Calculated properties

| formula | method | remark | log₁₀ of the forward rate constant k$_f$ (s⁻¹) at 200 °C | log₁₀ of the forward rate constant k$_f$ (s⁻¹) at 300 °C | log₁₀ of the forward rate constant k$_f$ (s⁻¹) at 400 °C | log10 k$_b$ (s⁻¹ per site, unit coverages) at 300 °C |
|---|---|---|---|---|---|---|
| dissociation of adsorbed OSiO into adsorbed SiO and O on Ru(0001) | harmonic transition-state theory on rev-vdW-DF2 | this method missed its lab check on barriers | 6.0 | 7.3 | 8.3 | 5.6 |